Calculated properties

TiIrCo4 (F-43m); MACE-MPA-0 (machine-learned potential); formation energy -0.23 eV/atom
In8Al4P6Sb5As (Cm); r2SCAN meta-GGA; formation energy -0.32 eV/atom
cobalt antimony sulfide (P2_1/c); MACE-MPA-0 (machine-learned potential); formation energy -0.39 eV/atom
Cd2ZnWO6 (P2_1/c); DFT (PBEsol); formation energy -1.60 eV/atom
VW2Si6 (Immm); PET-OMat-S (machine-learned potential); formation energy -0.37 eV/atom
Y2Cu8Al3Ga (P-4m2); DFT (PBEsol); formation energy -0.34 eV/atom
Hf2NbTe6 (C2/m); DFT-LDA (remark: doubtful: it includes the strain energy of another functional's geometry); formation energy -0.64 eV/atom
Y3RhO7 (C222_1); DFT (PBEsol); formation energy -2.77 eV/atom
CaScPt2Ga2 (P-3m1); r2SCAN+SOC (remark: doubtful: it includes the strain energy of another functional's geometry); formation energy -1.04 eV/atom
V5Rh4Pd (P4/mmm); r2SCAN meta-GGA; formation energy -0.36 eV/atom
Ba2LaO3 (Immm); SevenNet-0 (machine-learned potential); formation energy -2.66 eV/atom
Mg2ZnSSe2 (Cmc2_1); rev-vdW-DF2 (remark: doubtful: it includes the strain energy of another functional's geometry); formation energy -1.10 eV/atom
USSe (Pnma); mBEEF (remark: doubtful: it includes the strain energy of another functional's geometry); formation energy -1.14 eV/atom
BaPd2Ga (P63/mmc); PET-OMat-S (machine-learned potential); formation energy -0.68 eV/atom
Ir5Cu2 (Immm); r2SCAN meta-GGA; formation energy 0.09 eV/atom
ScVAu4 (P4/mmm); DFT (PBEsol); formation energy -0.44 eV/atom
MgRh2In (Fm-3m); DFT-LDA (remark: doubtful: it includes the strain energy of another functional's geometry); formation energy -0.54 eV/atom
In10N2AsP3Sb4 (Pm); r2SCAN meta-GGA (remark: doubtful: it includes the strain energy of another functional's geometry); formation energy -0.06 eV/atom
TiSn2 (Fddd); HSE06 hybrid DFT (remark: doubtful: it includes the strain energy of another functional's geometry); formation energy -0.25 eV/atom
MgZnGaPN4 (Pc); PET-OMAD-S+D3(BJ) (machine-learned potential); formation energy -0.81 eV/atom
Sr2InNbO6 (P2_1/c); r2SCAN meta-GGA; formation energy -2.90 eV/atom
CaCuSb (P6_3/mmc); MACE-MPA-0 (machine-learned potential); formation energy -0.68 eV/atom
Nb2Ni7 (C2/m); r2SCAN+rVV10 (remark: doubtful: it includes the strain energy of another functional's geometry); formation energy -0.24 eV/atom
Ti2Pt3Se10 (C2/m), free-standing 2D crystal, number of layers: 1; SevenNet-l3i5 (machine-learned potential) (remark: doubtful: it includes the strain energy of another functional's geometry); formation energy -0.67 eV/atom
Co5Pd3 (R3m); r2SCAN+rVV10 (remark: doubtful: it includes the strain energy of another functional's geometry); formation energy 0.06 eV/atom
InAu2Sb (R-3m); r2SCAN+SOC (remark: doubtful: it includes the strain energy of another functional's geometry); formation energy -0.09 eV/atom
HfNAt (Pmmn), free-standing 2D crystal, number of layers: 1; PET-MAD-S 1.6+D3(BJ) (machine-learned potential); formation energy -1.58 eV/atom
SrCaY4O8 (F-43m); MACE-MPA-0 (machine-learned potential); formation energy -3.49 eV/atom
Sb2AsS2 (C2/m); r2SCAN+rVV10 (remark: doubtful: it includes the strain energy of another functional's geometry); formation energy -0.26 eV/atom
Cu2Hg4Al2Te3Se5 (Pm); DFT (PBEsol); formation energy -0.29 eV/atom
Mg2C3 (C2/m); r2SCAN meta-GGA; formation energy 0.05 eV/atom [expt.: Mg2C3 (Pnnm): formation enthalpy = 80 kJ/mol (298 K)]
MoCo2Al (P4/mmm); r2SCAN meta-GGA; formation energy -0.19 eV/atom